Simulation summary

| Formula | Symmetry | Theory | Result | expt. |
|---|---|---|---|---|
| alpha-boron | - | HSE06 | computed lowest direct bandgap 2.430 eV; directional harmonic mean hole mass ⟨1/mh*⟩⁻¹ 0.270 mₑ | B (amorphous): smallest direct gap = 1.38 eV (film, from spectral dependence of imaginary permittivity, optical constants); B (β-rhombohedral, R-3m): hole mass = 1.8 m_e |
| Ca2CdO2I2 | C2/m | r²SCAN | average distance from the Cd site to its 2 nearest neighbors 2.097 Å | - |